Computed values

## Al2In2N3P (No. 156), neutral aluminum-site vacancy (site 1 of 2), 32-atom host supercell
r2SCAN results
average DOS within approximately ±0.4 eV of the Fermi level: 0.194 states/eV per atom

## AlMnY3PS6 (No. 1), intermediate pair
r2SCAN results
remark: not the ground state
lattice parameter a: 6.208 Å
unit-cell edge length b: 9.673 Å
unit-cell parameter c: 9.607 Å
closest separation of the P atom pair: 4.085 Å

## V3C2 (R-3c), neutral H interstitial, 40-atom cell
mBEEF results
average DOS within approximately ±0.4 eV of the Fermi level: 0.538 states/eV per atom

## AgZn7Pt (No. 42)
HISS results
average DOS within approximately ±0.4 eV of the Fermi level: 0.203 states/eV per atom
excess enthalpy over a mechanical mixture of I4/mmm PtZn8 and I4/mmm PtAg8: -25.94 meV/atom

## MoWTi2C4 (No. 160), (11-20) surface, d_slab = 7.6 Å
HSE06 results
calculated electronic band gap: 0.0 eV

## CdAt2 (No. 164), freestanding sheet, 2-layer
HSE06+D3 results
ionization potential (IP): 6.3 eV

## Nb (No. 66), (001) surface, d_slab = 7.2 Å
PET-OMat-S (machine-learned potential) results
γ_surf: 1.8 J m-2
experiment: Nb (Im-3m): mean surface energy = 2.1 J/m² (high temperature, near melting point)

## ordered TaSe0.25S1.75 (No. 160)
r2SCAN results
remark: doubtful: it includes the strain energy of another functional's geometry
excess enthalpy over a mechanical mixture of R-3m TaSe2 and R-3m TaS2: 0.369 meV/atom

## Mg4AgGa5 (P4/mmm), (101) surface, 6.0 Å film
LDA results
remark: doubtful: the cells may differ in a second way, such as a distortion that only some of them made, so their differences needn't come from the stated change
work function Φ: 4.2 eV

## Hf4SiN3 (No. 194), substitutional oxygen on the nitrogen site (site 1 of 2), 1 in every 18 substituted
r2SCAN-L results
remark: doubtful: the k-mesh, or the interpolation on it, may be too coarse
average DOS within approximately ±0.4 eV of the Fermi level: 0.374 states/eV per atom

## MoNb2TaS8 (No. 1), substitutional iron on the niobium site (site 2 of 2), 1 in every 4 substituted
rVV10 results
average DOS within approximately ±0.4 eV of the Fermi level: 0.489 states/eV per atom
spin polarization around the Fermi energy: 8.66 %
net spin magnetization integrated over the cell: 0.748 Bohr magnetons
largest local magnetic moment (spin contribution): 0.637 Bohr magnetons

## Zn3AuSr (No. 107), (100) surface, d_slab = 4.3 Å
r2SCAN results
γ_surf: 0.9 J m-2

## La4Ti3O12 (R-3), Mn substituting for Ti (site 2 of 2), 1 in 6
HSE06 results
remark: doubtful: differences from other cells or methods may come from unequal k-meshes, smearings or other settings
largest local magnetic moment (spin contribution): 2.705 Bohr magnetons

## InPdPtZr (No. 216), neutral antisite zirconium on the platinum sublattice, 32-atom cell, μ_i = μ_i(pure element)
r2SCAN results
energy of formation: 2.5 eV

## ZnLiNaO2 (No. 12)
HISS results
average electron effective mass: 0.44 m₀

## Cu2NiRh (No. 12)
PBEsol+DMFT results
largest screened d-shell local moment in the paramagnetic phase: 0.268 Bohr magnetons
largest equal-time local magnetic moment of any d shell: 1.197 Bohr magnetons
mass enhancement m*/m: 1.531

## TiNi3Si4 (Pm), neutral Ti interstitial, 32-atom cell, from the pure elements
r2SCAN+rVV10 results
remark: doubtful: a label or description may not fit the structure that was computed
energy of formation: -0.8 eV

## Al2Ni2RhIrTi2 (No. 115)
r2SCAN+SOC results
average DOS within approximately ±0.4 eV of the Fermi level: 0.758 states/eV per atom

## KCuTe (P-6m2), (11-20) surface, 11.0 Å film
HSE06 results
EA: 2.3 eV

## NiVBaP2 (No. 119)
PBEsol results
lowest zone-centre optic mode frequency (negative when imaginary): 91.43 1/cm

## Ca2SrO3 (No. 164), (10-10) surface, d_slab = 6.0 Å
PBEsol results
ionization potential (IP): 2.0 eV

## CaSbO4 (No. 2)
MACE-MPA-0 (machine-learned potential) results
atomic volume: 15 Å³/atom

## LaScFe2O6 (R3), neutral Sc-on-Fe antisite (site 1 of 2), 40-atom cell, from the pure elements
r2SCAN results
energy of formation: -5.6 eV

## GaAu5Sc6 (No. 65)
HISS results
calculated electronic band gap: 0.0 eV

## marcasite-type RuN2, substitutional chlorine on the nitrogen site, 1 in every 16 substituted
PBEsol results
average DOS within approximately ±0.4 eV of the Fermi level: 0.414 states/eV per atom

## In17AlAs18 (No. 160)
HSE06 results
lattice parameter a: 12.88 Å
unit-cell parameter c: 21.14 Å

## Mg3Zr2 (R-3m), Ti substituting for Zr, 1 in 14
HSE06 results
average DOS within approximately ±0.4 eV of the Fermi level: 0.523 states/eV per atom

## güggenite (Cu2MgO3), substitutional nitrogen on the oxygen site (4-fold site), 1 in every 24 substituted
HISS results
average DOS within approximately ±0.4 eV of the Fermi level: 0.177 states/eV per atom

## Ag3Pt (No. 139), (100) surface, d_slab = 8.1 Å
HSE12s+SOC results
calculated electronic band gap: 0.0 eV

## Ga8Cd2Sb8TeS (No. 6)
PET-OMAD-S (machine-learned potential) results
modulus of rigidity (Hill average): 23.59 GPa
Hill-averaged Young's modulus: 60.70 GPa
highest Γ-point phonon frequency of the simulation cell: 304.9 1/cm
excess enthalpy over a mechanical mixture of R3m CdGa4Sb4S and R3m CdGa4Sb4Te: -0.721 meV/atom
Hill-averaged Poisson ratio: 0.286
isotropic aggregate V_P: 3.767 km/s

## ordered Cd0.5Hg0.5Te (No. 14), freestanding sheet, 2-layer
HSE06+D3(BJ) results
average electron effective mass: 0.14 m₀

## Ba2As (I4/mmm), Pb substituting for As, 1 in 10
PBEsol results
substitutional energy: 1.3 eV